Computed values

amorphous HfO2 with 6.7 F per nm², reaction HfH3* + F* + H2(g) → HfH4* + HF(g) at a top Hf atom (originally bonded to 5 F and 1 O), 1.19 nm² cell by HSE06-D3(BJ)//r²SCAN+rVV10 (remark: not checked against measurements; one patch of a glass that a learned potential made; the surface is metastable, as it has a lower form) => reaction energy of the ligand's uptake 1.90 eV
fluorine-passivated α-Al2O3(0001) with 10.2 fluorine atoms per nm², reaction AlBr2* + F* + HBr(g) → AlBr3* + HF(g) at a top Al atom (originally bonded to 3 F and 3 O), rebuilt surface, 1.37 nm² simulation cell by RPBE//r²SCAN+rVV10 (remark: not checked against measurements; a state may be metastable; the starting site has a lower form; the surface has many rebuilt forms, and lower ones may exist) => reaction energy of the ligand's uptake 0.54 eV